First-principles data

Sr$_{4}$GeSeI$_{2}$ (space group #10) by DFT (PBEsol) => calculated energy separation between the highest filled and lowest empty states 0.000 eV
cinnabar-type HgTe, Bi replacing Hg (BiHg), site fraction 1/12 by r2SCAN meta-GGA => calculated energy separation between the highest filled and lowest empty states 0.000 eV
CaSb (space group #189), Si replacing Sb (SiSb) (site 2 of 2), site fraction 1/18 by DFT (PBEsol) => calculated energy separation between the highest filled and lowest empty states 0.000 eV
La$_{6}$Ni$_{2}$In$_{2}$SbS$_{13}$ (space group #143) by DFT (PBEsol) (remark: not the ground state; doubtful: the cell's symmetry or starting geometry may have kept it from a lower structure) => calculated energy separation between the highest filled and lowest empty states 0.000 eV